{"compound": "P2 S3 Ti3", "space_group": "#189", "system": "(0001)-plane biaxial strain: -1.5%", "method": "DFT-r2SCAN", "density of states within about 0.2 eV of the Fermi level [states/eV per atom]": 0.217}
{"compound": "Li4NiPdAs4", "space_group": "C2/m", "method": "WC", "density of states within about 0.2 eV of the Fermi level [states/eV per atom]": 0.195}
{"compound": "Pt2GeSi", "space_group": "P21/m", "system": "-0.5% biaxial strain in the (001) plane", "method": "AM05", "density of states within about 0.2 eV of the Fermi level [states/eV per atom]": 0.245, "energy relative to the unstrained cell [meV/atom]": 0.563, "mean in-plane stress, positive in tension [GPa]": -1.302}
{"compound": "Ge1 Mo2 Pb1 Te6", "space_group": "#146", "system": "(0001)-plane biaxial strain: +2%", "method": "DFT (LDA)", "density of states within about 0.2 eV of the Fermi level [states/eV per atom]": 0.577, "spin polarisation near the Fermi level [%]": 39.89, "largest spin moment on one atom [μB]": 1.643}
{"compound": "Al2 Co1 Ru1", "space_group": "#4", "method": "DFT-r2SCAN", "density of states within about 0.2 eV of the Fermi level [states/eV per atom]": 0.621}
{"compound": "ordered W0.5Mo0.5Te2", "system": "ultrathin sheet", "method": "DFT-PBEsol", "density of states within about 0.2 eV of the Fermi level [states/eV per atom]": 0.175}
{"compound": "C5 Hf2 Nb1 Ta2", "space_group": "#44", "method": "DFT-PBEsol", "remark": "doubtful: the k-mesh, or the interpolation on it, may be too coarse", "density of states within about 0.2 eV of the Fermi level [states/eV per atom]": 0.312}
{"compound": "Ge2 Si2 Ti3 Zr1", "space_group": "#25", "method": "DFT (LDA)", "density of states within about 0.2 eV of the Fermi level [states/eV per atom]": 0.506}
{"compound": "L12 NbCo3", "space_group": "#221", "method": "SCAN", "density of states within about 0.2 eV of the Fermi level [states/eV per atom]": 0.713, "mean Fermi velocity [10⁵ m/s]": 2.985}
{"compound": "delta-TaN", "method": "DFT-PBEsol", "density of states within about 0.2 eV of the Fermi level [states/eV per atom]": 0.410, "shear modulus (Hill average) [GPa]": 128.8, "Young's modulus (Hill average) [GPa]": 345.2, "elastic constant C11 [GPa]": 781.6, "elastic constant C12 [GPa]": 148.4, "elastic constant C44 [GPa]": 63.26, "expt.": "TaN (hexagonal): Young's modulus 590 GPa"}
{"compound": "Ge1 Pb7", "space_group": "#215", "method": "DFT-PBEsol", "density of states within about 0.2 eV of the Fermi level [states/eV per atom]": 0.258}
{"compound": "Al3 Ir1", "space_group": "#166", "system": "-2.4% strain along [1-100], no Poisson relaxation", "method": "LAK", "density of states within about 0.2 eV of the Fermi level [states/eV per atom]": 0.342}